Q: What does r2SCAN ΔSCF on r2SCAN+rVV10 geometries give for a surface Hf atom (bonded to 6 O, and to Cl of the adsorbate; 1.6 Å below the adsorbate-free surface's top heavy atom; one of 3 alike) beside reacted Si2Cl6 (split into Cl5Si2 (on Hf and O) and Cl (on Hf)) on hydroxylated m-HfO2(-111) slab with 2.3 singly coordinated and 2.3 bridge-bonded OH groups per nm² of surface (surface concentration Γ = 0.76 nm⁻²) (remark: its lab check passed, but had no case like this; its calibration, in a metal, may not carry over; other products may be lower; less sure for a transition metal in a compound)?
A: The BE(Hf 4f7/2) relative to E_vac of the surface prior to adsorption (single-line experimental calibration) is 21.52 eV.

Q: What does PBEsol ΔSCF on r2SCAN+rVV10 geometries give for a Hf atom (in Cl3Hf; bonded to 3 Cl, and to 3 N of the surface) of the adsorbed product of the step N-H* + HfCl4 → N-HfCl3* + HCl on NH2-functionalized α-cristobalite SiO2(101) (4.9 groups/nm²) (surface concentration Γ = 0.61 nm⁻²) (remark: its lab check passed, but had no case like this; one of several forms of this termination; the surface is metastable, as it has a lower form; its calibration, in a metal, may not carry over; the product may have lower forms; less sure for a transition metal in a compound)?
A: The BE(Hf 4f7/2) relative to E_vac of the surface prior to adsorption (single-line experimental calibration) is 20.64 eV.